Computed values

InAuS3 (C2/c)
functional: PET-MAD-S 1.6+D3(BJ) (machine-learned potential)
E_form: -0.40 eV/atom

orthorhombic ordered Ge0.5Si0.5O2 (Pmn21), [001]–[100] shear strain: +4.5%
functional: PBE+D3
directionally averaged hole effective mass (harmonic mean): 1.336 m_0

cristobalite-type BAsO4 (I-4), +2% uniaxial strain along [110]
functional: PET-OMAD-S+D3(BJ) (machine-learned potential)
energy difference ΔE with respect to the unstrained lattice: 1.221 meV atom⁻¹
uniaxial stress (+ tensile, − compressive): 1.569 GPa

WS2 (tungsten disulfide), free-standing 2D crystal, biaxially strained in plane by +0.75%
functional: PET-MAD-S 1.6 (machine-learned potential)
remark: without LO-TO splitting
maximum zone-center phonon frequency (no LO-TO splitting): 410 1/cm

hexagonal Pd2CuSn (P-6m2)
functional: r2SCAN meta-GGA
E_form: -0.15 eV/atom

monoclinic Zr2TiGeO8 (Cm), (010)-plane biaxial strain: -3.6%
functional: r2SCAN meta-GGA
calculated Eg: 3.63 eV

ZrIr4Hg (F-43m)
functional: PET-OMat-S (machine-learned potential)
E_form: -0.20 eV/atom

monoclinic ordered Ge0.25Si0.75O2 (C2), (001)-plane biaxial strain: +1.6%
functional: DFT-LDA
directionally averaged hole effective mass (harmonic mean): 2.345 m_0
energy difference ΔE with respect to the unstrained lattice: 0.821 meV atom⁻¹
average in-plane stress (tensile positive): 0.763 GPa

orthorhombic ordered Sn0.5Ge0.5Se (Pmc21)
functional: GW (G0W0 from PBEsol)
calculated Eg: 0.84 eV

cubic GeZrO3 (Pm-3m)
functional: DFT (PBE)
calculated Eg: 1.44 eV

tetragonal Cu2ZnGeTe4 (I-4), (001)-plane biaxial strain: +1.6%
functional: DFT (PBEsol)
energy difference ΔE with respect to the unstrained lattice: 2.969 meV atom⁻¹
average in-plane stress (tensile positive): 1.090 GPa

C3Si5 (Pm)
functional: GFN1-xTB (tight binding)
volume per atom: 13.6 Å³/atom

SiMoN2F4 (Amm2)
functional: PET-MAD-S 1.6+D3(BJ) (machine-learned potential)
E_form: -2.06 eV/atom

tetragonal ordered AuCl0.5Br0.5 (I41md), (001)-plane biaxial strain: -2.4%
functional: SevenNet-0+D3(BJ) (machine-learned potential)
energy difference ΔE with respect to the unstrained lattice: 2.728 meV atom⁻¹
average in-plane stress (tensile positive): -0.686 GPa

tetragonal Sn3CdO4 (P4mm)
functional: MACE-MPA-0 (machine-learned potential)
remark: doubtful: it includes the strain energy of another functional's geometry
E_form: -1.26 eV/atom

rhombohedral CuBiF4 (R-3m)
functional: r2SCAN meta-GGA
electron effective mass: 0.90 m_0

shandite-type Ni3Sn2S2 (R-3m), pressurized to 5 GPa
functional: DFT (PBEsol)
volumetric strain: -4.900 %

tetragonal Ga2AlP3 (I-4m2), cell parameters taken from Ga2AlAs3
functional: r2SCAN meta-GGA
Debye temperature from elastic constants: 455.0 K

monoclinic Mo3CrN4 (C2/m), pressurized to 15 GPa
functional: DFT-LDA
density of states within about 0.4 eV of the Fermi energy: 0.553 states/eV per atom
max. atomic spin moment ms: 0.000 μ_B

monoclinic CdIn2SnSb4 (Cm), (001)-plane biaxial strain: +1.5%
functional: PET-OMAD-S (machine-learned potential)
energy difference ΔE with respect to the unstrained lattice: 3.389 meV atom⁻¹
average in-plane stress (tensile positive): 1.009 GPa

T′-Pr2CuO4 (I4/mmm), +0.8% biaxial strain in the (001) plane
functional: r2SCAN meta-GGA
net spin moment: 0.54 μ_B/atom

trigonal Al6P3As2Sb (P3m1)
functional: DFT (PBEsol)
E_form: -0.40 eV/atom

orthorhombic Ca3SiO (Imma), (001)-plane biaxial strain: +2%
functional: DFT (PBE)
longest center-to-vertex distance in the Ca coordination polyhedron: 2.426 Å
lattice strain Δd/d0 of the (001) planes: -0.932 %

orthorhombic LiLaCdSb2 (Pmmm)
functional: PET-OMat-S (machine-learned potential)
bulk modulus: 40 GPa

trigonal PtSeTe (P3m1), biaxially strained by -3.6% in the (10-10) plane, cell otherwise fixed
functional: rev-vdW-DF2
⟨dNN⟩: 2.587 Å
smallest first-neighbour distance of selenium: 2.562 Å
longest center-to-vertex distance in the Se coordination polyhedron: 2.586 Å

WMoN2 (P63/mmc)
functional: DFT (PBE)
a: 2.864 Å
lattice parameter c: 11.48 Å
density: 12.54 g cm⁻³
⟨dNN⟩: 2.168 Å

HfGe2SiO8 (Pmmm)
functional: HSE06 hybrid DFT
calculated direct band gap: 3.125 eV

Ru6Rh7Co (P3m1)
functional: MACE-MPA-0 (machine-learned potential)
volume per atom: 13.8 Å³/atom

orthorhombic CuO (cupric oxide) (Cmc21)
functional: DFT (PBEsol)
density of states within about 0.4 eV of the Fermi energy: 1.036 states/eV per atom

tetragonal CoCu2Al (P4mm)
functional: PET-OMat-S (machine-learned potential)
remark: without LO-TO splitting
maximum zone-center phonon frequency (no LO-TO splitting): 325 1/cm

tetragonal TiIrCo2 (P4/mmm)
functional: DFT (PBEsol)
density of states within about 0.2 eV of the Fermi energy: 1.088 states/eV per atom
average vF: 3.056 10⁵ m/s
G_VRH: 142.0 GPa
E_Hill: 362.2 GPa
c11: 387.1 GPa
c12: 228.8 GPa

cubic Bi3AlN4 (P-43m)
functional: PET-MAD-S 1.6 (machine-learned potential)
volume per atom: 17.7 Å³/atom